DFT results

CH3C(CH2)N(ads) → CH3C(CH)N(ads) + H(ads) on NiSi(010) (Ni/Si termination, b < a < c) was studied in harmonic transition-state theory on RPBE//rev-vdW-DF2, where its log10 kf(200 °C) in s⁻¹ equals 1.5, its log10 kf(300 °C) in s⁻¹ equals 3.6, its log10 kf(400 °C) in s⁻¹ equals 5.0 and its log10 of the reverse rate constant in s⁻¹ at 300 °C, per site at unit coverages equals 4.5.
The recoil ejection of GeH from the surface of Si0.5Ge0.5(100)-(2×1):H surface with one H bonded to each dimer atom (single trajectory, recoil energy 9.832 eV, whole GeH group kicked along the outward surface normal, 3 Ge–Si bonds to the surface, group's Ge atom 1.49 Å below the topmost atom, 1.22 nm² cell, 0 K) was studied in r2SCAN molecular dynamics, where its Ek of GeH normal to the surface (t = 113.13 fs) equals 1.30 eV, its Ek of GeH normal to the surface (t = 141.83 fs) equals 0.97 eV and its Ek of GeH normal to the surface (t = 176.63 fs) equals 0.65 eV.
The band of the bend of NH bonded to three Al (the higher in wavenumber of 2 such; one mode per cell) at the reacting site after the step O-H* + HfCl4 → O-HfCl3* + HCl on AlN(10-10) with all Al on-top sites singly occupied by OH and all N on-top sites by H (supercell cross-section 0.9 nm²) was studied in rev-vdW-DF2 (remark: not checked against measurements; the product may have lower forms), where its IIR per cell (E ⊥ surface) equals 0.0 km/mol.
Within rev-vdW-DF2, the reaction Ni(EtCp)2* → Ni(EtCp)* + (EtCp)* on Al-terminated NiAl(100) (remark: this method puts whole depositions too far uphill) is found to have an energy of reaction with all species adsorbed separately of -3.60 eV.
Interstitial O (2.5 Å into the monoclinic ZrO2(010) from the electrode's outer plane; nearest its centre are O at 0.0 Å, Ti at 1.7 Å and Zr at 2.3 Å) in a stack of m-phase ZrO2(010) film between TiN(001) contacts with 5.5 added oxygen atoms per square nanometer was studied in PBEsol on r2SCAN geometries (remark: atoms' shifts narrowly missed their lab check; one small model of the interface; includes a wider rearrangement of the stack; atoms move off their sites), where its defect-induced initial-state Ti 2p core-level shift for one atom 1.7 Å from the defect center equals -0.02 eV, its defect-induced initial-state Zr 3d core-level shift for one atom 2.3 Å from the defect center equals -0.16 eV, its defect-induced initial-state Zr 3d core-level shift for one atom 2.4 Å from the defect center equals -0.03 eV, its defect-induced initial-state O 1s core-level shift for one atom 2.4 Å from the defect center equals -0.29 eV, its initial-state ΔBE(O 1s) due to the defect (single atom, 3rd highest ΔBE of 3 site types 2.5 Å from defect center) equals -0.21 eV and its initial-state ΔBE(O 1s) due to the defect (single atom, 2nd highest ΔBE of 3 site types 2.5 Å from defect center) equals -0.05 eV.
Within r2SCAN+rVV10, a dangling bond of N3≡Si• type near the Si3N4 interface with both polar faces of Al0.25Ga0.75N (1.0 Å into the amorphous Si3N4 from interface 2, the N face, (000-1), of Al0.25Ga0.75N against Si3N4, total charge 0, reaction: Si-H + NH3 → Si-NH2 + H2) (remark: one path at one site in one model; not checked against measurements) is found to have an Ea (forward) of 1.97 eV, a reverse activation energy of 1.21 eV and a reaction energy, ΔE of 0.76 eV.
defect complex of an oxygen vacancy and an added nitrogen atom near the a-Al2O3/a-InGa3Zn2O8 heterointerface (in the amorphous Al2O3, 0.4 Å away from interface 2) was studied in HISS (remark: one site in one model; includes a wider rearrangement of the stack; a lower structure may be missing; the defect moves or rebonds away from this site; an unsure charge correction; not checked against measurements), where its binding energy of N relative to a free N atom (positive if bound), Fermi level at the VBM of amorphous InGa3Zn2O8 equals 9.71 eV.
Interstitial C in zinc-blende GaAs in F-43m (neutral, 2 unpaired electrons) was studied in HSE06 hybrid DFT (remark: its small supercell probably lowers the symmetry; from a small supercell, whose images affect the defect strongly; rough, as an atom is too loosely held to be harmonic), where its on-site force constant of C along the softest direction equals 2.8 eV/Å², its intermediate principal value of the onsite force-constant tensor Φii of the carbon atom equals 21.6 eV/Å² and its on-site force constant of C along the stiffest direction equals 24.5 eV/Å².
Within DFT (PBEsol), the band of the Mo-O stretch of O bonded to Ge and Mo (one mode per cell) at the reacting site after the step MoO2Cl2 → MoO2Cl* + Cl* on bare p(2x2) Ge(100) slab with buckled Ge–Ge dimers (supercell cross-section 1.3 nm²) (remark: the product may have lower forms) is found to have an average bond length for the stretching mode of 1.834 angstrom.
Within r2SCAN meta-GGA, heavily magnesium-doped AlP (F-43m, 1.5×10²¹ dopant atoms/cm³ on 6.25% of the aluminum sites) (periodically repeated neutral dopants, lattice constants fixed at the undoped r2SCAN values) (remark: the same calculation in HSE06 missed its lab check) is found to have a spin-orbit-induced change in the Drude effective mass of the dopant-free host with the same number of holes in rigid bands of 3 %.
Within HSE06 on r2SCAN geometries, an O atom (bonded to 1 In and 3 Zn; 2.92 Å from the defect) at an O vacancy with one H 2.9 Å away (charge -1; as H on metal; the missing O was bonded to 3 In; the metals nearest to the vacant site are In at 1.9 Å, In at 1.9 Å, In at 2.0 Å, Zn at 2.9 Å and Ga at 3.5 Å) in melt-quenched amorphous InGaZnO4 (quench rate 3 K/ps) (remark: such values missed their lab check; a learned potential made the glass; metals trap two of the electrons, and in HSE06 such forms are almost never as stable as charge +1; includes a lasting rearrangement of the glass) is found to have a C_Q(¹⁷O) of -2.36 MHz.
Within HSE06 on r2SCAN geometries, wurtzite CdSe (P6₃mc) containing 1.1×10²¹ cm⁻³ of Cl on the Se site (6.25% substitution) (ordered doping with neutral centers, lattice parameters constrained to undoped r2SCAN+rVV10 values, excluding spin-orbit coupling) (remark: this method missed its lab check) is found to have a calculated Δ(EC − EV) of the pristine host with the same density n of jellium-compensated electrons of -0.128 eV, a blue shift of the absorption edge of the undoped host at the same electron concentration in jellium of 1.534 eV, an electron effective mass from the plasma frequency (undoped host in jellium, same n) of 0.433 m0 and an intraband plasma frequency of the pure host at equal electron doping with a homogeneous neutralizing background of 1.87 eV.
Within RPBE//rev-vdW-DF2, the reaction Al(CH3)2Cl* → Al(CH3)Cl* + CH3* on Al-terminated RuAl(100) precovered with 11.2 CO per nm² (1.07 nm² cell) (remark: the layer rearranges into a higher form than its reference, and a lower one may exist; the barrier may be far too high, as the top wasn't joined to the reactant; no saddle, as the path falls straight to the products) is found to have an energy of the highest point on the proposed path relative to the gas-phase reactant of 6.22 eV.
Within r2SCAN meta-GGA, Hf0.5Zr0.5O2 (polar orthorhombic, No. 29) doped with Ge and Ce on 3.12% and 3.12% of the cation sites respectively (unstressed, one Hf15Zr15GeCeO64 SQS, uniform polarization inversion, SA-type oxygen displacement across the cation planes, Pbcm structure on the path) (remark: not checked against measurements) is found to have an energy barrier to polarisation reversal, ΔEb of 163.7 meV per formula unit, an energy of the switched state relative to the initial state, with the dopant sites unchanged of 1.5 meV per formula unit and a Ps = ΔP/2 along the c axis of 73.5 μC/cm2.
Within r2SCAN+rVV10, the reaction O-H* + SiH3Me → O-SiH2Me* + H2 (first ligand exchange) on α-cristobalite SiO2(101) at a hydroxyl coverage of 4.9 nm⁻² (one OH per silanol Si) (slab area 1.63 nm² per cell) is found to have a zero-point energy correction to the activation barrier from the adsorbed state of -0.07 eV, a zero-point vibrational energy (ZPVE) correction to the transition state energy with respect to the isolated reactants of -0.05 eV, a zero-point energy correction to the adsorption energy before reaction of 0.02 eV and a vibrational zero-point energy of the separated products relative to the separated reactants of -0.16 eV.
GaEt3 adsorbed on Si(110), with one H on each top Si atom (coverage 0.80 per nm², intact) was studied in r2SCAN+rVV10, where its deformation energy of the surface equals 0.01 eV, its adsorbate deformation energy equals 0.02 eV, its interaction energy of adsorbate and substrate frozen in their adsorbed geometries equals -0.60 eV and its nonlocal dispersion component of E_ads equals -0.40 eV.